First-principles data

When Co(CH3NC(CH3)NCH2) adsorbed on Co/Si-terminated CoSi(100) precovered with 6.8 SiCl per nm² (1.17 nm² of surface per periodic cell) is calculated with r2SCAN+rVV10//rev-vdW-DF2 (remark: the same calculation in rev-vdW-DF2 missed its lab check on clean surfaces; the energy of spin polarization is rev-vdW-DF2's; the layer has a lower arrangement that the search missed; the slab's lower magnetic state isn't used; it binds differently on the clean surface), the change in E_ads with respect to the pristine surface (positive = less strongly bound) is 0.29 eV.
When a freestanding 1.82 nm thick membrane with (111) surface orientation, made of molybdenum (Mo) (space group Im3̄m) ([12̄1] transport, 20 ML slab, 300 K) is calculated with PBEsol on rescaled r2SCAN geometries (remark: not checked against measurements), the ballistic electrical conductance per unit transverse length is 9.66 G₀/nm, the G_ballistic/A is 0.415 ×10¹⁵ S/m², the ballistic conductance per unit area normalised by its bulk value is 0.324 and the conductivity relative to bulk at the same constant relaxation time is 0.143.
When a parallel bilayer of PtS2 in AbC AbC stacking (sites lettered from the bottom, anions in capitals) is calculated with optB86b-vdW (remark: not checked against measurements; sensitive to the choice of valence shells), the distance from the top atomic plane of the lower layer to the bottom atomic plane of the upper layer is 2.552 Å.
When the reaction N-InMe2* + NH3 → N-InMe(NH2)* + CH4 (co-reactant's ligand exchange; following N-H* + InMe3 → N-InMe2* + CH4; the grafted In is bonded to one N and two NH2 of the surface) on β-Si₃N₄(0001) surface with 6.0 NH₂/nm² and 6.0 NH/nm² (cell cross-section 1.50 nm² parallel to the surface) is calculated with transition-state theory on rev-vdW-DF2//r2SCAN+rVV10 (remark: r2SCAN+rVV10 missed its lab check on barriers), the base-10 logarithm of the rate constant (s⁻¹) at 300 °C, with the adsorbed state as the initial state is 2.0 and the base-10 logarithm of the rate constant (s⁻¹) at 400 °C, with the adsorbed state as the initial state is 3.6.
When Al(C₂H₅)₃Cl* → Al(C₂H₅)₂Cl* + C₂H₅* on Al-terminated Al₃Ta(110) is calculated with optB88-vdW//rev-vdW-DF2 (remark: the same calculation in rev-vdW-DF2 missed its lab check; only an estimate, as no saddle converged), the forward barrier Ea,fwd, referenced to the adsorbed reactant is 0.41 eV.
When the gas-phase H + TiCl₃ abstraction product complex before dissociation into TiCl₂ and HCl (on the triplet surface) is calculated with ωB97X-D3(BJ), the entropy relative to the separated reactants at 298 K and 1 bar is -77.5 J/(mol K), the Hirshfeld fragment charge (first reactant) is -0.14 e and the excess of spin-up over spin-down electrons on the first reactant's atoms is 2.00.
When the gas-phase ligand exchange MoOCl4 + Al(C2H5)3 → MoO(C2H5)Cl3 + Al(C2H5)2Cl is calculated with transition-state theory with Eckart tunneling on PBE0-D3(BJ)//ωB97X-D3(BJ) (remark: not checked against measurements; overstated, as the saddle lies below the reactants), the common logarithm of the high-pressure limiting rate coefficient in cm³ molecule⁻¹ s⁻¹ at 100 °C is -11.6, the common logarithm of the high-pressure limiting rate coefficient in cm³ molecule⁻¹ s⁻¹ at 200 °C is -12.6, the common logarithm of the high-pressure limiting rate coefficient in cm³ molecule⁻¹ s⁻¹ at 300 °C is -13.2 and the common logarithm of the high-pressure limiting rate coefficient in cm³ molecule⁻¹ s⁻¹ at 400 °C is -13.5.
When gaseous TeMe (name: methyltellurium) is calculated with binary-encounter-Bethe (BEB) theory on Hartree-Fock orbitals with an ωB97M-V threshold (remark: not checked against measurements), the total electron-impact ionization cross section at 10 eV is 0.574 Å², the total electron-impact ionization cross section at 12 eV is 1.48 Å², the total electron-impact ionization cross section at 15 eV is 2.85 Å², the total electron-impact ionization cross section at 20 eV is 4.78 Å², the total electron-impact ionization cross section at 30 eV is 7.13 Å² and the total electron-impact ionization cross section at 50 eV is 8.47 Å².
When gaseous CF3CF2CHF is calculated with ωB97M-V//ωB97X-D3(BJ) (remark: not checked against measurements), the adiabatic EA is 1.75 eV.
When an isolated neutral Cr–Sn atom pair (screened-to-unscreened ratio of the internuclear potential, for the lowest state found) is calculated with scalar-relativistic r2SCAN (remark: not checked against measurements), the Coulomb screening factor for atoms 0.3 Å apart is 0.135, the Coulomb screening factor for atoms 0.35 Å apart is 0.106, the Coulomb screening factor for atoms 0.4 Å apart is 0.0846, the Coulomb screening factor for atoms 0.45 Å apart is 0.0689, the Coulomb screening factor for atoms 0.5 Å apart is 0.0565 and the Coulomb screening factor for atoms 0.6 Å apart is 0.0368.
When Mg on Sn's site in rutile SnO2 (space group P42/mnm) (in its lowest form at each charge) is calculated with DD-r2SCAN (remark: not checked against measurements), the acceptor level (0/1-) above Ev is 1.61 eV, the pressure coefficient of ε(0/-1) − EV is -3 meV/GPa and the ∂(E_CBM − ε(0/-1))/∂P is 57 meV/GPa.
When a Ga atom (with a share of the trapped electrons; neighbours O at 1.83, 1.86 and 1.87 Å; nearest metal In at 2.75 Å; 1.43 Å from the defect) at an O vacancy holding one H (charge -1; as H on metal; the missing O was bonded to 1 In, 1 Ga and 1 Zn; nearest metals Ga at 1.4 Å, In at 1.7 Å, Zn at 2.2 Å, Zn at 3.3 Å and In at 3.5 Å) in a-InGaZnO₄ is calculated with r²SCAN (remark: such values missed their lab check; a learned potential made the glass; metals trap two of the electrons, and in HSE06 such forms are almost never as stable as charge +1), the nuclear quadrupole coupling constant C_Q of ⁷¹Ga is -11.9 MHz and the electric field gradient asymmetry parameter is 0.41.
When gaseous TaO(OMe)3 (name: trimethoxooxotantalum) is calculated with PBE0-D3(BJ)//ωB97X-D3(BJ) (remark: not checked against measurements; the ion is at best metastable), the adiabatic EA is -0.27 eV and the vertical detachment energy of the anion is 1.35 eV.
We ran HSE on a Sr vacancy in tetragonal STO (charge -1, spin 1/2, about C1 symmetry, nucleus: Sr with 12 O at 2.55 to 3.03 Å, 3.03 Å from the atom with the most spin) (remark: this charge is never the stable one; some of the distortion may be the host's own; the isotropic part lacks core polarization) and found that its principal HFCC A(⁸⁷Sr), smallest in magnitude is 3.13 MHz, its principal HFCC A(⁸⁷Sr), intermediate in magnitude is 3.28 MHz and its ⁸⁷Sr principal hyperfine coupling constant of largest magnitude is 3.29 MHz.
When a C atom (in CHO; bonded to H and O, and to O of the surface) of reacted HCHO (split into CHO (on Ir and O) and H (on Ir)) on (111) surface of iridium with 25% of its fcc hollows occupied by oxygen in a 2×2 superstructure (at a coverage of 0.98/nm²) is calculated with PBEsol ΔSCF on r2SCAN+rVV10 geometries (remark: not checked against measurements; other products may be lower), the vacuum-referenced C 1s BE shift (adsorbate-free substrate's work function added) from the gas-phase HCHO value for C with bonds to 2 H and O is -1.97 eV.
We ran RPBE//rev-vdW-DF2 on surface-bound TiBr₄ on aluminum-terminated Al₃Ti(110) (remark: the same calculation in rev-vdW-DF2 missed its lab check; the program warned about an electronic state) and found that its Ead (negative = bound) is -1.00 eV and its reaction energy of formation from solid titanium, gaseous HBr and gaseous H₂ is -5.76 eV.
When the reaction O-Hf(OMe)3* + H2O + H2O → O-Hf(OH)(OMe)2* + MeOH + H2O (co-reactant's ligand exchange; following O-H* + Hf(OMe)4 → O-Hf(OMe)3* + MeOH; the grafted Hf is bonded to one O and one OH of the surface) on SiO₂(101) surface (α-cristobalite) bearing 4.9 OH/nm² as single silanols (cell cross-section 1.63 nm² parallel to the surface) is calculated with HSE06-D3(BJ)//r2SCAN+rVV10 (remark: not checked against measurements), the co-adsorption energy of the two molecules in the initial state, with negative values meaning binding is -1.69 eV, the energy of the separated products relative to the separated reactants is 0.02 eV, the energy of the adsorbed products relative to the separated reactants, before desorption is -1.35 eV and the energy change on desorption of both gaseous reaction products is 1.38 eV.
When monoclinic HfO₂, space group P21/c, doped with beryllium (3.12% of cation sites) and containing 1.56% compensating oxygen vacancies (Hf₃₁BeO₆₃ SQS supercell, one configuration, matched to the polar phase's (111) plane at 0% biaxial strain, own lowest-energy orientation) is calculated with LDA (remark: not checked against measurements; the monoclinic phase is strongly distorted), the tr(ε^S)/3 (static, relative) is 22.7, the εr,⊥ (static, clamped), long axis ~55° and twofold axis ~55° to the film's normal, normal within its acute angle is 20.2, the mean high-frequency relative permittivity is 4.88, the minimum principal static dielectric constant (clamped, constant strain) is 15.6, the intermediate principal static dielectric constant (strain-clamped) is 21.6 and the largest principal static dielectric constant at fixed strain is 31.0.
When monoclinic Hf₀.₅Zr₀.₅O₂, space group P21/c, doped with yttrium (6.25% of cation sites) and containing 1.56% compensating oxygen vacancies (Hf₁₅Zr₁₅Y₂O₆₃ SQS supercell, one configuration, matched to the polar phase's (001) plane at +2% biaxial strain, own lowest-energy orientation) is calculated with r²SCAN (remark: not checked against measurements), the shortest pseudocubic lattice parameter is 5.168 Å, the bpc (apc ≤ bpc ≤ cpc) is 5.175 Å and the max(apc, bpc, cpc) is 5.384 Å.
We ran rev-vdW-DF2 on CH₃CH₂I* → C₂H₅* + I* on Ni(111) (remark: this method missed its lab check; only an estimate, as no saddle converged) and found that its forward barrier Ea,fwd, referenced to the adsorbed reactant is 0.51 eV and its transition-state level on the energy profile, with the gas-phase reactant as zero is -0.59 eV.
When an In atom (bonded to 5 O; 2.68 Å from the defect) at interstitial H (charge -1; as a hydroxyl; nearest metals Zn at 2.6 Å, In at 2.7 Å, In at 2.7 Å, In at 2.8 Å and Zn at 3.0 Å) in amorphous In-Ga-Zn oxide (In:Ga:Zn = 2:1:2) is calculated with HSE06 on r2SCAN geometries (remark: such values missed their lab check, which had only other elements; a learned potential made the glass; metals trap two of the electrons, and in HSE06 such forms are almost never as stable as charge +1; includes a lasting rearrangement of the glass), the ¹¹⁵In quadrupole coupling C_Q (eQV_zz/h) is -207 MHz.
When a surface O atom (bonded to 3 Al, and to Zr of the adsorbate; level with the adsorbate-free surface's top heavy atom; one of 3 alike) beside intact adsorbed Zr(NEtMe)4 on bare α-Al₂O₃ (0001) substrate (at a coverage of 0.73/nm²) is calculated with r2SCAN+rVV10, the smallest bond length d(O–Al) is 1.78 Å, the d_max(O–Al) is 1.98 Å and the O–Zr(ads) bond length is 2.39 Å.
We ran ωB97X-D3(BJ) on the product complex of the gas-phase reaction CoCp2 + Si(NH2)4 → Co(NHSi(NH2)3)Cp + CpH (doublet; second reactant: a molecular model of an amino group; surface modeled: silicon nitride) and found that its entropy relative to the separated reactants at 298 K and 1 bar is -146.5 J/(mol K), its Co–N bond length (additional bond between the reactants) is 2.00 Å, its Mayer bond order of the additional Co–N bond between the two reactants is 0.52, its Hirshfeld fragment charge (first reactant) is 0.02 e and its excess of spin-up over spin-down electrons on the first reactant's atoms is 0.95.
When gaseous IrCl (name: iridium monochloride) is calculated with ωB97M-V//ωB97X-D3(BJ) (remark: not a one-electron transition, so may not be a spectrum's first strong band), the cation energy change on optimisation from the neutral molecule's geometry is -0.08 eV.